PBEsol on HSE06 geometries gives the (W(Hf)–O(i)) defect complex in monoclinic HfO2 (charge -1, spin 1/2, about C1 symmetry, nucleus: W with 8 O at 1.96 to 2.33 Å, part of the defect and with the most spin) a Voronoi spin population of the atom of 0.704 electrons. optB88-vdW on rev-vdW-DF2 geometries predicts that an ordered monolayer of the aminosilane C11H19NSi (O-H* + R-SiMe2(NMe2) → O-SiMe2R* + HNMe2, R = benzyl) on hydroxylated (0001) surface of α-quartz SiO2 (geminal silanols, 9.7 OH/nm²) (remark: this kind of calculation missed its lab check) has a coverage Γ of lowest E per molecule (tested at 1.95, 2.44 and 3.25) of 2.44 molecules/nm².